Calculated properties

1. RuNi5 in Amm2: GGA-PBEsol density of states within about 0.4 eV of the Fermi level 1.621 states/eV per atom, spin polarisation near the Fermi level -34.28 %, largest spin moment on one atom 0.749 μB
2. CaRhN in P4₂/mmc, tetragonal: HSE density of states within about 0.4 eV of the Fermi level 0.252 states/eV per atom